Calculated properties

We ran r2SCAN+rVV10 on NbCrMo in Imma and found that its near-Fermi-level density of states (DOS, window half-width ≈ 0.4 eV) is 1.044 states/eV per atom and its ΔE_mix vs. Fd-3m NbCr2 and Fd-3m NbMo2 is 29.36 meV/atom.
When hexagonal HfNb5N6 in P-6m2 is calculated with HSE06, the near-Fermi-level density of states (DOS, window half-width ≈ 0.4 eV) is 0.165 states/eV per atom.
When Ta8Ni3C in P422 is calculated with r2SCAN+rVV10, the near-Fermi-level density of states (DOS, window half-width ≈ 0.4 eV) is 0.711 states/eV per atom.
We ran PBEsol on orthorhombic Nb3Cu2AuZn6 in Cmmm and found that its near-Fermi-level density of states (DOS, window half-width ≈ 0.4 eV) is 0.396 states/eV per atom, its isotropic shear modulus μ (Hill approximation) is 60.26 GPa, its E_VRH is 159.5 GPa, its ω_max(Γ) of the simulation cell is 244.8 cm⁻¹, its ΔE_mix vs. P4/mmm NbCuZn2 and P4/mmm NbAuZn2 is -1.120 meV/atom and its Voigt-Reuss-Hill Poisson ratio ν_VRH is 0.323.
When CaLaPt4 in C2/m is calculated with r2SCAN, the near-Fermi-level density of states (DOS, window half-width ≈ 0.4 eV) is 0.615 states/eV per atom.
When orthorhombic PdPt5Ge3 in Amm2 is calculated with LDA, the near-Fermi-level density of states (DOS, window half-width ≈ 0.4 eV) is 0.228 states/eV per atom.
We ran HSE06 on trigonal CTiV in P-3m1 (4/4 superlattice) and found that its near-Fermi-level density of states (DOS, window half-width ≈ 0.4 eV) is 0.456 states/eV per atom.
We ran rVV10 on triclinic Cd2N2Se3S3 in P1 and found that its near-Fermi-level density of states (DOS, window half-width ≈ 0.4 eV) is 0.204 states/eV per atom, its isotropic shear modulus μ (Hill approximation) is 14.29 GPa, its E_VRH is 38.36 GPa, its ω_max(Γ) of the simulation cell is 730.9 cm⁻¹, its ΔE_mix vs. R-3 CdNSe3 and R-3 CdNS3 is -4.763 meV/atom and its Voigt-Reuss-Hill Poisson ratio ν_VRH is 0.342.
When tetragonal Y6Co4NiPd in I4/mmm (-2.4% uniaxial deformation along [100]) is calculated with r2SCAN+rVV10, the near-Fermi-level density of states (DOS, window half-width ≈ 0.4 eV) is 0.451 states/eV per atom, the spin polarization P close to the Fermi level is 20.77 % and the highest spin moment of any atom is 1.356 μB.
When tetragonal K2In2PbSn in P4mm is calculated with MS-PBEl (remark: doubtful), the near-Fermi-level density of states (DOS, window half-width ≈ 0.4 eV) is 0.262 states/eV per atom.
We ran PBEsol+SOC on TiRhCoNi in Pmmm and found that its near-Fermi-level density of states (DOS, window half-width ≈ 0.4 eV) is 0.989 states/eV per atom, its highest spin moment of any atom is 1.125 μB and its largest magnitude of the atomic orbital moment μL is 0.067 μB.
When cubic La4O in Pm-3m is calculated with BEEF-vdW, the near-Fermi-level density of states (DOS, window half-width ≈ 0.4 eV) is 1.256 states/eV per atom, the isotropic shear modulus μ (Hill approximation) is 24.67 GPa, the E_VRH is 62.86 GPa, the elastic constant C11 is 66.87 GPa, the elastic constant C12 is 36.07 GPa and the elastic constant C44 is 33.84 GPa.
When tetragonal Ag4BC in P4/mmm is calculated with r2SCAN, the near-Fermi-level density of states (DOS, window half-width ≈ 0.4 eV) is 0.455 states/eV per atom.
When Ir2PtNiAl2 in P4mm is calculated with LDA, the near-Fermi-level density of states (DOS, window half-width ≈ 0.4 eV) is 0.758 states/eV per atom.
When MnMo2Al3 in Cmmm is calculated with PBEsol (remark: not the ground state), the near-Fermi-level density of states (DOS, window half-width ≈ 0.4 eV) is 0.762 states/eV per atom, the isotropic shear modulus μ (Hill approximation) is 71.54 GPa, the E_VRH is 187.6 GPa, the ω_max(Γ) of the simulation cell is 365.9 cm⁻¹, the highest spin moment of any atom is 1.993 μB and the Voigt-Reuss-Hill Poisson ratio ν_VRH is 0.311.
When orthorhombic Ti3Ta2NbV3Ru3 in Cmm2 is calculated with r2SCAN, the near-Fermi-level density of states (DOS, window half-width ≈ 0.4 eV) is 0.913 states/eV per atom.
We ran optB88-vdW on orthorhombic Sc2NiZn in Cmmm and found that its near-Fermi-level density of states (DOS, window half-width ≈ 0.4 eV) is 0.737 states/eV per atom.
We ran HSEsol on triclinic Mo8CrW in P-1 and found that its near-Fermi-level density of states (DOS, window half-width ≈ 0.4 eV) is 0.477 states/eV per atom and its ΔE_mix vs. I4/m Mo4Cr and I4/m Mo4W is 9.811 meV/atom.
When orthorhombic NbRh2Zn in Fmmm is calculated with MS1, the near-Fermi-level density of states (DOS, window half-width ≈ 0.4 eV) is 0.350 states/eV per atom.
We ran r2SCAN on orthorhombic Pt3Si2 in Cmcm and found that its near-Fermi-level density of states (DOS, window half-width ≈ 0.4 eV) is 0.309 states/eV per atom and its ω_max(Γ) of the simulation cell is 368.1 cm⁻¹.
When La2Fe2Si2C in C2/m is calculated with HSE06, the near-Fermi-level density of states (DOS, window half-width ≈ 0.4 eV) is 0.303 states/eV per atom and the ω_max(Γ) of the simulation cell is 802.2 cm⁻¹.
We ran LDA on hexagonal LaAl3C3 in P63/mmc and found that its near-Fermi-level density of states (DOS, window half-width ≈ 0.4 eV) is 0.230 states/eV per atom.
We ran rev-vdW-DF2 on MoFe3Si2 in P4/mmm and found that its near-Fermi-level density of states (DOS, window half-width ≈ 0.4 eV) is 0.635 states/eV per atom.
When orthorhombic Na2LiO9 in Imm2 is calculated with r2SCAN, the near-Fermi-level density of states (DOS, window half-width ≈ 0.4 eV) is 0.261 states/eV per atom, the ω_max(Γ) of the simulation cell is 1098 cm⁻¹ and the ΔE_mix vs. Imm2 LiO3 and Imm2 NaO3 is -3.533 meV/atom.
When Sc2YN3 in Cmcm (on the lattice of Sc2InN3) is calculated with LDA, the near-Fermi-level density of states (DOS, window half-width ≈ 0.4 eV) is 0.053 states/eV per atom.
When CaZr2Ir2 in Fmmm is calculated with HSE06, the near-Fermi-level density of states (DOS, window half-width ≈ 0.4 eV) is 0.549 states/eV per atom and the ω_max(Γ) of the simulation cell is 275.4 cm⁻¹.
We ran HSE06 on triclinic SnPb5C4Ge2 in P1 and found that its near-Fermi-level density of states (DOS, window half-width ≈ 0.4 eV) is 0.118 states/eV per atom and its ΔE_mix vs. Imm2 Pb3C2Ge and Imm2 Sn3C2Ge is 3.710 meV/atom.
When trigonal Mg3Cu3S4Te2 in P3m1 (external pressure of 2 GPa) is calculated with HSE06, the near-Fermi-level density of states (DOS, window half-width ≈ 0.4 eV) is 0.428 states/eV per atom.
When monoclinic HfTa2Pt2S10 in C2/m ((100) plane strained biaxially by -1.5%) is calculated with TM, the near-Fermi-level density of states (DOS, window half-width ≈ 0.4 eV) is 0.278 states/eV per atom.
We ran r2SCAN on tetragonal Hf4IrAu in P4/mmm and found that its near-Fermi-level density of states (DOS, window half-width ≈ 0.4 eV) is 0.525 states/eV per atom.
We ran LDA on trigonal SnAs4Se7 in P-3m1 (with the lattice vectors of SnSb4Se7) and found that its near-Fermi-level density of states (DOS, window half-width ≈ 0.4 eV) is 0.312 states/eV per atom.
When rhombohedral Ni5AuSn6 in R-3 (external pressure of 8 GPa) is calculated with LDA, the near-Fermi-level density of states (DOS, window half-width ≈ 0.4 eV) is 0.436 states/eV per atom.